DFT results

compound & system & method & remark & transition-state energy referenced to the vapor-phase reactant [eV] \\
\hline
dissociation of adsorbed HCOOH into adsorbed CHOH and O on Br-precovered Mo(321) (6.3 Br atoms per nm²) & slab cell with a surface area of 1.11 nm² & rev-vdW-DF2 & this method missed its lab check on clean surfaces' barriers; any barrier to entering the layer is left out & -0.54 \\